Simulation summary

ωB97M-V//ωB97X-D3(BJ) predicts that an intermediate in the gas-phase formation of SnHCl and BH2Cl from SnCl2 and BH3 via ligand exchange (singlet, both breaking and forming bonds present) (remark: not checked against measurements) has an enthalpy at 298 K relative to the separated reactants of -74.5 kJ/mol.
RPBE//rev-vdW-DF2 predicts that the reaction Mo(NH2)(OH)* → MoO(NH2)* + H* on Mo/N-terminated β-Mo2N(001) (remark: the program warned about an electronic state) has an activation barrier from the adsorbed reactant of 0.88 eV.
DFT-r2SCAN predicts that an O atom (bonded to 1 In, 1 Ga and 2 Zn; 3.69 Å from the defect) at an O vacancy (charge 0; the missing O was bonded to 3 In and 1 Zn; nearest metals In at 1.9 Å, In at 2.2 Å, Zn at 2.3 Å, In at 2.3 Å and Zn at 3.2 Å) in amorphous multicomponent oxide with In, Ga and Zn cations in a mole ratio of 4:2:3 (remark: such values missed their lab check; a learned potential made the glass; it may ionize in a larger cell) has a quadrupole coupling C_Q of ¹⁷O of -2.15 MHz and a field-gradient asymmetry η of 0.78.
one-shot HSE06 on r²SCAN+rVV10 orbitals and geometries predicts that a free-standing (010) film of 7 cation layers cut from monoclinic (P21/c) ZrO2 (bare) (remark: not checked against measurements; the k-mesh can miss a band edge) has an electron affinity (from the bulk band edge, mean of both faces) of 3.50 eV.
PBE0-D3(BJ)/SMD//B3LYP-D4 gives acid hydrolysis of the Si–N bond of Si(NH2)2-NH in the Si(NH2)2NH(SiH2NH)2 ring (silicon nitride cluster model) with H3O⁺ in aqueous solution (associative pathway, 3 additional explicit waters, etchant concentration 1 mol/L) (remark: this method missed its lab check; the change with temperature is unreliable; probably overstates the barrier, as another protonated group would leave first; another path, with a much lower barrier, may be taken instead; ωB97M-V's Si-N barriers are far below those from measured etch rates) a log10 of the Eyring rate per bond in s⁻¹ (80 °C, 1 mol/L of etchant) of 3.8 and a log10 of the Eyring rate per bond in s⁻¹ (160 °C, 1 mol/L of etchant) of 5.2.
RPBE//PBE0-D3(BJ) predicts that the gas-phase reaction Al(N(CH3)2)Br2 → AlHBr2 + CH3NCH2 (remark: not checked against measurements) has a reaction enthalpy at 298 K of 141.1 kJ/mol.
B2GP-PLYP-D3(BJ)//ωB97X-D3(BJ) gives the electron-induced cleavage of a free Mo(CO)3(NH3) molecule into neutral Mo(CO)3, the NH3⁺ fragment ion and 2 outgoing electrons (remark: not checked against measurements) a thermochemical threshold energy at 0 K of 11.42 eV.
r²SCAN ΔSCF on r²SCAN+rVV10 geometries gives a C atom (bonded to H and 3 F) of intact adsorbed CHF3 on bare (001) surface of C54-TiSi2 (coverage 0.64 × 10¹⁴ cm⁻²) (remark: its lab check passed, but had no case like this; the thin slab distorts; the surface is metastable, as it has a lower form) a core-level C 1s binding energy (from the Fermi level, calibrated to one measured line) of 292.72 eV.
r²SCAN+rVV10 predicts that NH3 on chlorinated rutile TiO2(110) (2.6 terminal Cl and 2.6 bridging Cl per nm²) (intact molecule, surface coverage 0.87 nm^-2) (remark: not checked against measurements; depends on the slab's thickness) has an adsorption energy (negative if bound) of -1.61 eV.
RPBE//rev-vdW-DF2 predicts that CH2CC* → CHCC* + H* on W(110) (remark: not checked against measurements) has a reaction energy (each species adsorbed separately) of -0.15 eV.
DFT-HSE06 predicts that a Mo_{Hf} center in m-hafnium dioxide (ground-state structure at each charge state q) (remark: the supercell may bias an open shell's anisotropy; not checked against measurements) has a slope of the formation energy with tensile biaxial strain in the (001) plane (charge -1, Fermi level at the valence band top) of -32 meV/% and a slope of the formation energy with tensile strain under uniaxial stress along [100] (charge -1, Fermi level at the valence band top) of -61 meV/%.
DFT-r2SCAN gives the anti-phase boundary on the (110) plane in AlAs (aluminium arsenide) in F-43m (after in-plane rigid-body translation from the ideal structure, 3% compressive strain normal to the plane, including work against the constant stress) (remark: not checked against measurements) a fault energy of 1021 mJ/m².